| Crystal | Symmetry | experimental value | Functional | Remark | Total magnetic moment per atom [Bohr magnetons per atom] |
|---|---|---|---|---|---|
| ZrCd3 | Pm-3m, cubic | - | r²SCAN | - | 0.0 |
| ScUO4 | P4/mmm, tetragonal | - | r²SCAN | the magnetic order is undecided | 0.2 |
| NaAg2BiCl6 | R-3, rhombohedral | - | r²SCAN+rVV10 | - | 0.0 |
| Na2(NO3)I | P2/c, monoclinic | - | r²SCAN | - | 0.0 |
| CsLuO2 | P63/mmc, hexagonal | - | r²SCAN+rVV10 | - | 0.0 |
| Ba2HfSe4 | I4/mmm | - | r²SCAN+rVV10 | - | 0.0 |
| La6O8(O2) | P-1, triclinic | - | r²SCAN | - | 0.0 |
| PdCu4 | P213, cubic | - | GGA-PBE | - | 0.0 |
| CuAlPo2 | I-42d | - | r²SCAN+rVV10 | - | 0.0 |
| cubic Laves phase ErAl2 | - | saturation moment per atom = 2.37 μB (C15) | r²SCAN | 4f moments left out | 0.0 |
| KCu2Au4 | P4/mmm, tetragonal | - | GGA-PBE | - | 0.0 |
| ZnBe2O3 | Imm2, orthorhombic | - | r²SCAN | - | 0.0 |
| Mg5OsP2H6 | R-3m, rhombohedral | - | r²SCAN | - | 0.0 |
| Sr2Pd6Tl | C2/m, monoclinic | - | r²SCAN | - | 0.0 |
| ThRhSn | P-62m, hexagonal | - | r²SCAN | - | 0.0 |
| Eu2O2I | P-3m1, trigonal | - | r²SCAN | the magnetic order is undecided | 2.6 |
| BaAuSi | P63/mmc | - | r²SCAN | - | 0.0 |
| Sc2Pt | Pnma, orthorhombic | - | r²SCAN | - | 0.0 |
| PtB | Cmcm | - | r²SCAN | - | 0.0 |
| PrIr3B2 | P6/mmm, hexagonal | - | r²SCAN | 4f moments left out | 0.0 |
| Mg2ScSbO6 | R3, rhombohedral | - | r²SCAN | - | 0.0 |
| RhTaF8 | P-1, triclinic | - | r²SCAN+rVV10 | - | 0.0 |
| HgThTe4 | P4/nbm, tetragonal | - | r²SCAN+rVV10 | - | 0.0 |
| B2 ScPd | - | - | r²SCAN+rVV10 | - | 0.0 |